Simulation summary

crystal  system  theory  remark  conduction band minimum below the vacuum level [eV]
gallium(II) sulfide (GaS)  isolated sheet  LAK  -  3.48
tin monoxide (SnO)  isolated sheet, at the lattice parameters of PbO  DFT (PBEsol)  -  2.93
BiAsS3  isolated sheet  DFT (PBEsol)  -  5.12
CdNiCl4  isolated sheet  HSE06 hybrid DFT  -  3.94
BiInSb4Te9  isolated sheet  DFT (PBEsol)  doubtful  4.60
Hf3S4Se2  sheet, -1% uniaxial strain in its plane, at right angles to a shortest lattice vector  PBE0@PBE  -  4.39
CdTeMoO6  isolated sheet  DFT-LDA  -  4.94
VCrCl6  isolated sheet, uniaxial strain of -0.5% in the sheet plane, transverse to the shortest primitive vector  r2SCAN meta-GGA  -  5.75
ordered Sn0.5Ge0.5S2  isolated sheet, at the lattice parameters of SnGeSe4  DFT (PBE)  -  5.86
Sc4S3Se3  sheet  DFT (PBE)  -  4.99
CdTiCl6  isolated sheet, in-plane ε_xx = ε_yy = +1.6%  DFT (PBEsol)  -  5.78
ordered WS1.5Se0.5  isolated sheet  HSE06@PBE  doubtful  3.09